Pt2Sc2O7 (Fd-3m)
functional: r²SCAN
wavenumber of the most intense infrared band: 370 cm-1
infrared intensity IIR of the strongest IR-active phonon: 3025 km/mol
total IR intensity: 7672 km/mol
maximum polar-mode LO frequency ωLO: 727 cm-1

RbV5S8 (Cm)
functional: r²SCAN+U and HSE06
wavenumber of the most intense infrared band: 317 cm-1
infrared intensity IIR of the strongest IR-active phonon: 432 km/mol
total IR intensity: 5063 km/mol
maximum polar-mode LO frequency ωLO: 406 cm-1

Ba(OH)2·H2O (Pmc21)
functional: r²SCAN+rVV10 and r²SCAN
wavenumber of the most intense infrared band: 2852 cm-1
infrared intensity IIR of the strongest IR-active phonon: 2813 km/mol
total IR intensity: 6843 km/mol
maximum polar-mode LO frequency ωLO: 3761 cm-1

α-sodium hexafluoroarsenate(V)
functional: r²SCAN
wavenumber of the most intense infrared band: 676 cm-1
infrared intensity IIR of the strongest IR-active phonon: 615 km/mol
total IR intensity: 1465 km/mol
maximum polar-mode LO frequency ωLO: 745 cm-1

Ag2RhF8 (C2/m)
functional: PBEsol+U
wavenumber of the most intense infrared band: 571 cm-1
infrared intensity IIR of the strongest IR-active phonon: 910 km/mol
total IR intensity: 3010 km/mol
maximum polar-mode LO frequency ωLO: 635 cm-1

Ba2SrSi6O12N2 (P-3)
functional: r²SCAN
wavenumber of the most intense infrared band: 918 cm-1
infrared intensity IIR of the strongest IR-active phonon: 6842 km/mol
total IR intensity: 16990 km/mol
maximum polar-mode LO frequency ωLO: 1138 cm-1

lanthanum metaborate (LaB3O6) (C2/c)
functional: r²SCAN
wavenumber of the most intense infrared band: 1399 cm-1
infrared intensity IIR of the strongest IR-active phonon: 2518 km/mol
total IR intensity: 10378 km/mol
maximum polar-mode LO frequency ωLO: 1551 cm-1

VRe2O9 (Cmc21)
functional: r²SCAN+U+rVV10 and HSE06
wavenumber of the most intense infrared band: 925 cm-1
infrared intensity IIR of the strongest IR-active phonon: 1466 km/mol
total IR intensity: 7476 km/mol
maximum polar-mode LO frequency ωLO: 1084 cm-1

BiTiNbO6 (P1)
functional: r²SCAN
wavenumber of the most intense infrared band: 531 cm-1
infrared intensity IIR of the strongest IR-active phonon: 1671 km/mol
total IR intensity: 15592 km/mol
maximum polar-mode LO frequency ωLO: 855 cm-1

CuNbN2 (R-3m)
functional: r²SCAN
wavenumber of the most intense infrared band: 169 cm-1
infrared intensity IIR of the strongest IR-active phonon: 6739 km/mol
total IR intensity: 9774 km/mol
maximum polar-mode LO frequency ωLO: 685 cm-1

barite-type barium beryllium fluoride
functional: r²SCAN
wavenumber of the most intense infrared band: 802 cm-1
infrared intensity IIR of the strongest IR-active phonon: 477 km/mol
total IR intensity: 1985 km/mol
maximum polar-mode LO frequency ωLO: 950 cm-1

CsRe(H3PO4)(HPO4)2 (P-1)
functional: r²SCAN and HSE06
wavenumber of the most intense infrared band: 2854 cm-1
infrared intensity IIR of the strongest IR-active phonon: 4746 km/mol
total IR intensity: 29752 km/mol
maximum polar-mode LO frequency ωLO: 3344 cm-1

NaBr·2H2O (P2_1/c)
functional: r²SCAN+rVV10 and r²SCAN
wavenumber of the most intense infrared band: 3505 cm-1
infrared intensity IIR of the strongest IR-active phonon: 774 km/mol
total IR intensity: 4821 km/mol
maximum polar-mode LO frequency ωLO: 3687 cm-1

K3AlO3 (C2/m)
functional: r²SCAN
wavenumber of the most intense infrared band: 748 cm-1
infrared intensity IIR of the strongest IR-active phonon: 551 km/mol
total IR intensity: 2638 km/mol
maximum polar-mode LO frequency ωLO: 810 cm-1

Pr3WO6(BO3) (P6_3)
functional: r²SCAN
wavenumber of the most intense infrared band: 1307 cm-1
infrared intensity IIR of the strongest IR-active phonon: 2417 km/mol
total IR intensity: 13442 km/mol
maximum polar-mode LO frequency ωLO: 1342 cm-1

LuVO3 (Pnma)
functional: PBEsol+U
wavenumber of the most intense infrared band: 473 cm-1
infrared intensity IIR of the strongest IR-active phonon: 815 km/mol
total IR intensity: 4340 km/mol
maximum polar-mode LO frequency ωLO: 669 cm-1